- Ga3InPAs3 (Pmm2, orthorhombic), neutral arsenic on the indium site (AsIn), 32-atom simulation cell, with respect to the elemental phases: SevenNet-0 (machine-learned potential) formation energy 0.93 eV
- Au2KCs3P2 (Pm, monoclinic), neutral phosphorus-site vacancy (VP) (site 1 of 2), 32-atom simulation cell, with respect to the elemental phases: r²SCAN formation energy 2.87 eV
- HgSn3Pb2Te6 (P-1, triclinic), neutral tin-site vacancy (VSn) (site 1 of 2), 36-atom simulation cell, with respect to the elemental phases: r²SCAN formation energy 0.60 eV
- FeHf6Ge2 (P31m, trigonal), neutral iron on the germanium site (FeGe), 27-atom simulation cell, with respect to the elemental phases: DFT-LDA (remark: doubtful: it includes the strain energy of another functional's geometry) formation energy 2.20 eV